compound & space group & system & theory & surface energy [J/m2] \\
\hline
CaSnO$_{3}$ & R$\bar{3}$ & (01$\bar{1}$2) facet, O termination above O and Ca & r²SCAN & 1.15 \\
PuSbTe & P4/nmm & (001) facet, Te termination above Pu & r²SCAN+rVV10 & 0.52 \\
Hf2AlGe3 & Amm2 & (100) surface, ending in half a plane of HfGe2 over HfAlGe & r²SCAN & 1.53 \\
Hf$_{4}$NiP & P4/mcc & (001) facet, a half layer of NiP termination above 4 Hf & r²SCAN & 2.02 \\
Rb2MoS4 & Pnma & (101) surface, ending in 2 S over Rb & r²SCAN+rVV10 & 0.28 \\
NbRhGe & Pnma & (210) facet, Ge termination above Nb & r²SCAN & 2.00 \\
MgIn & P4/mmm & (100) facet, a half layer of Mg termination above In & r²SCAN & 0.65 \\
BaAg$_{2}$BiP & P4/nmm & (001) facet, a half layer of Bi termination above Ag & r²SCAN+rVV10 & 0.84 \\
TaPd & P4/nmm & (001) facet, Pd termination above Ta & r²SCAN & 1.95 \\
Ag$_{2}$GeO$_{3}$ & P2$_{1}$2$_{1}$2$_{1}$ & (010) facet, Ag termination above O and AgGe & r²SCAN & 0.77 \\
baddeleyite-type ScOF & - & (001) facet, O termination above F & r²SCAN & 1.42 \\
SrP$_{2}$O$_{6}$ & P2$_{1}$/c & (001) facet, Sr termination above O & r²SCAN & 0.92 \\
Au$_{2}$Sb$_{3}$Xe$_{2}$F$_{19}$ & P$\bar{1}$ & (01$\bar{1}$) facet, a half layer of F termination above F, a half layer of F and Sb & r²SCAN+rVV10 & 0.15 \\
Sr3Ga2P4 & C2/c & (110) surface, ending in Sr over P & r²SCAN & 0.72 \\
Ca3Ga2As4 & Pnnm & (100) surface, ending in half a plane of Ca over Ga & r²SCAN & 0.61 \\
Sc$_{2}$O$_{2}$Te & I4/mmm & (001) facet, a half layer of Te termination above Sc & r²SCAN & 0.54 \\
TiMnSi$_{2}$ & Pbam & (110) facet, 2 Si termination above 2 Ti & r²SCAN & 1.85 \\
YNiAl$_{3}$ & Pnma & (100) facet, Y termination above Al & r²SCAN & 1.69 \\
NdNi4Cd(100) slab & #216 & terminated by a half layer of Cd, with 2 Ni beneath & r²SCAN & 1.67 \\
half-Heusler YAuSn & F-43m & (110) surface, ending in YAuSn over YAuSn & r²SCAN & 1.36 \\
Co$_{2}$N & Pnnm & (100) facet, a half layer of N termination above Co & r²SCAN & 1.55 \\
α-Mg$_{2}$V$_{2}$O$_{7}$ & - & (10$\bar{1}$) facet, O termination above O, O and MgV & r²SCAN & 0.70 \\
Rb2MnTe2 & Ibam & (130) surface, ending in Rb over half a plane of Te and RbTe & r²SCAN+rVV10 & 0.27 \\
Cu2HgSnSe2S2 & C2 & (001) surface, ending in half a plane of Hg over Se & r²SCAN & 0.40 \\
K$_{2}$Sn(NH$_{2}$)$_{6}$ & R$\bar{3}$ & (0001) facet, K termination above 3 H & r²SCAN & 0.15 \\
Mg$_{3}$Pt & P6$_{3}$/mmc & (10$\bar{1}$1) facet, Mg termination above 2 Mg & r²SCAN & 1.00 \\
SrAl4 & I4/mmm & (101) surface, ending in half a plane of Sr over Al & r²SCAN & 0.90 \\
L12 Cu3Ag & Pm-3m & (110) surface, ending in half a plane of Cu over CuAg & r²SCAN & 1.46 \\
Y$_{2}$NiMnO$_{6}$ & P2$_{1}$/c & (10$\bar{1}$) facet, O termination above O and O & r²SCAN+U & 1.67 \\
ScHfSb & P4/nmm & (101) facet, Sb termination above Hf & r²SCAN & 1.58 \\
monoclinic AgSCN & - & (010) facet, S termination above C & r²SCAN & 0.15 \\
CaNb$_{2}$O$_{3}$(PO$_{4}$)$_{2}$ & C2/c & (100) facet, a half layer of CaO termination above O & r²SCAN & 0.82 \\